crystal; system; functional; remark; infrared intensity (per cell, summed over both in-plane directions) [km/mol]
α-cristobalite SiO2(101) with a single-silanol density of 4.9 nm⁻²; band of the O-H stretch of hydrogen-bonded OH bonded to Si (2 modes per cell) at the reacting site before the step Hf-O-H* + InMe3 → Hf-O-InMe2* + CH4 (earlier: HfCl4 binds at O-H and loses Cl as HCl, then H2O replaces the grafted group's Cl with OH, releasing HCl (three times)), 1.6 nm² cell; DFT-PBEsol; "not checked against measurements; rough, from few k-points"; 3400